- reaction SiH3CH3* → SiH2CH3* + H* on Si-terminated NiSi2(111) precovered with 1.7 PF3 per nm², surface cell area 1.15 nm²: rev-vdW-DF2 Si-H distance in the transition state (breaking bond) 1.91 Å, magnitude of the transition state's imaginary frequency (rigid slab) 453 cm-1, net Bader charge on the adsorbate in the transition state -0.30 e, zero-point correction to the forward barrier -0.08 eV